Formula; System; Functional; Remark; net spin moment, q = -2 [μ_B]; Shortest Ga-Ga distance across the vacancy in charge state -2 [Å]; Largest Hirshfeld atomic magnetic moment, on Ga, in charge state -2 [μ_B]
vacant As site close to the coherent, pseudomorphic Al0.25Ga0.75As/GaAs(001) interface; 6.4 Å into the GaAs from interface 1, at a site bonded to 4 Ga; HSE06; "one site in one model; the defect moves or rebonds away from this site"; 1; 2.47; 0.19